Computed values

PBEsol run on InAl3P3Sb (No. 160), zinc on the aluminum site (Zn_{Al}) (next to 4 P), sublattice concentration 1/12 finished: substitution energy E_sub = 0.6 eV
HSE06 run on AgZnGa (No. 156), germanium on the gallium site (Ge_{Ga}), sublattice concentration 1/9 (remark: doubtful) finished: substitution energy E_sub = 0.5 eV
PBEsol run on Na2ZrGe2O7 (No. 2), fluorine on the oxygen site (F_{O}) (site 4 of 7), sublattice concentration 1/14 finished: substitution energy E_sub = 0.7 eV
PET-OMat-S (machine-learned potential) run on CaCu2Si (No. 194), zinc on the copper site (Zn_{Cu}), sublattice concentration 1/16 finished: substitution energy E_sub = 0.2 eV
HSE06 run on Cd5ZnSe5Te (No. 25), thallium on the cadmium site (Tl_{Cd}) (site 5 of 5), sublattice concentration 1/10 (remark: doubtful: it includes the strain energy of another functional's geometry) finished: substitution energy E_sub = 1.6 eV
HSE06 run on Cu2CdGeTe4 (No. 121), mercury on the copper site (Hg_{Cu}), sublattice concentration 1/8 (remark: doubtful: it includes the strain energy of another functional's geometry) finished: substitution energy E_sub = 0.9 eV
r2SCAN run on Pd2AuCu3 (P4/mmm), Fe substituting for Pd, 1 in 8 finished: substitution energy E_sub = 1.0 eV
HSE06 run on Ti6Ga2P (No. 189), indium on the gallium site (In_{Ga}), sublattice concentration 1/6 finished: substitution energy E_sub = 1.2 eV
r2SCAN run on 6R-tantalum disulphide (No. 160), arsenic on the tantalum site (As_{Ta}) (site 2 of 2), sublattice concentration 1/8 (remark: doubtful: it includes the strain energy of another functional's geometry) finished: substitution energy E_sub = 4.3 eV
LDA run on 1T-vanadium(IV) selenide, zirconium on the vanadium site (Zr_{V}), sublattice concentration 1/9 (remark: not the ground state; doubtful: it includes the strain energy of another functional's geometry) finished: substitution energy E_sub = -2.0 eV
r2SCAN+SOC run on ZrRuNiIn (No. 216), vanadium on the zirconium site, sublattice concentration 1/8 finished: substitution energy E_sub = 1.4 eV
HSE06 run on LaPd8In2 (P-1), Au substituting for Pd (site 4 of 4), 1 in 24 (remark: doubtful: it includes the strain energy of another functional's geometry) finished: substitution energy E_sub = 0.3 eV
r2SCAN run on LiPbBr3 (No. 11), copper on the lead site (Cu_{Pb}), sublattice concentration 1/6 finished: substitution energy E_sub = 2.3 eV
PBEsol run on RuAl2 (I4/mmm), Mg substituting for Al, 1 in 18 finished: substitution energy E_sub = 1.0 eV
r2SCAN run on Cd3HgS3Se (No. 8), indium on the mercury site (In_{Hg}), sublattice concentration 1/4 finished: substitution energy E_sub = -0.4 eV
PBEsol run on MgRh6Si4 (No. 187), arsenic on the silicon site (As_{Si}) (9-fold site), sublattice concentration 1/12 finished: substitution energy E_sub = 1.1 eV